Calculated properties

compound  symmetry  system  functional  electron affinity (EA) [eV]  experiment
α-BeO (10-10) surface  -  BeO-terminated, with BeO beneath, from the bulk band edges  DFT-r2SCAN  -0.95  BeO (P63mc): electron affinity 1.5 eV
InS  Pnnm  (010) surface, ending in S over In, from the bulk band edges  DFT-HSE06  4.90  -
Ba2InSbSe5 (010) surface  Cmc21, #36  Se-terminated, with Se beneath, from the bulk band edges  r2SCAN+rVV10  4.48  -
CsRb2SiF7  P4/mbm  (210) surface, ending in Rb over CsF (out of CsSiF), F, 2 F, Si (out of CsSiF) and 2 F, from the bulk band edges  DFT-HSE06  -0.90  -
calcium aluminum molybdenum oxide (Ca2AlMoO6)  P21/c, #14  (10-1) slab, terminated by 2 O, with O beneath, from the bulk band edges  r2SCAN+U  3.87  -
4H-SnS2 (0001) surface  -  S-terminated, with Sn beneath, from the bulk band edges  DFT-HSE06  5.15  SnS2 (P-3m1): electron affinity 4.16 eV (single crystal, 300 K, slight surface contamination, possible band bending, XPS and IPES)
C4H14CdCl4N2  P21/c  (011) surface, ending in Cl over Cd2Cl2, from the bulk band edges  DFT-HSE06  3.20  -
yttrium scandium oxide (YScO3)  R-3, #148  (10-11) slab, O-terminated, with Sc beneath, from the bulk band edges  DFT-r2SCAN  0.99  -
ordered Cd0.75Zn0.25O (100) surface  Pmn21, #31  CdZnO2-terminated, with O beneath, from the bulk band edges  DFT-HSE06  5.57  -
ordered Ga0.25Al0.75N (001) surface  Pm, #6  AlN-terminated, with AlN and AlN beneath, from the bulk band edges  DFT-r2SCAN  1.96  -
calcium chromium vanadium oxide (Ca2CrVO7)  Cm, #8  (010) slab, Ca-terminated, with 2 O beneath, from the bulk band edges  r2SCAN+U  3.51  -
KSrPS4 (210) surface  Pnma, #62  K-terminated, with S beneath, from the bulk band edges  DFT-HSE06  1.92  -
Zn4P6N12Se (211) surface  I-43m, #217  terminated by half a plane of N, with N beneath, from the bulk band edges  DFT-HSE06  1.74  -
Al2(B3O7)(OH)  Pnma, #62  (001) slab, O-terminated, with 2 Al beneath, from the bulk band edges  DFT-HSE06  1.48  -
barium zirconium nitride (Ba4ZrN4)  P-1, #2  (-113) slab, BaN-terminated, with Ba2ZrN2, BaN and BaN beneath, from the bulk band edges  DFT-r2SCAN  0.70  -
Al3BN4 (010) surface  Cm, #8  Al3BN4-terminated, with Al3BN4 beneath, from the bulk band edges  DFT-r2SCAN  1.17  -
CuAlTeS (110) surface  I212121, #24  CuAlS2-terminated, with CuAlTe2 beneath, from the bulk band edges  DFT-HSE06  3.96  -
barium zinc sulfide (Ba2ZnS3)  Pnma, #62  (100) slab, Ba-terminated, with S and S beneath, from the bulk band edges  r2SCAN+rVV10  1.70  -
beta-BiF3 (010) surface  -  F-terminated, with BiF beneath, from the bulk band edges  DFT-r2SCAN  3.36  -
normal spinel MgGa2O4 (100) surface  -  terminated by half a plane of Mg, with 2 O beneath, from the bulk band edges  DFT-HSE06  2.51  -
barium iron tantalum oxide (Ba2FeTaO6)  Fm-3m, #225  (110) slab, terminated by half a plane of O, with Ba2FeTaO2 beneath, from the bulk band edges  DFT-HSE06  3.69  -
Cu4In3AlSe8  P1  (001) surface, ending in Cu over Se, from the bulk band edges  DFT-HSE06  4.63  -
YCo3O6  C2/m  (010) surface, ending in CoO2 over YCoO2, from the bulk band edges  DFT-HSE06  3.13  -
Sr3GeO  Pnma  (100) surface, ending in 2 Sr over Ge, from the bulk band edges  DFT-HSE06  1.02  -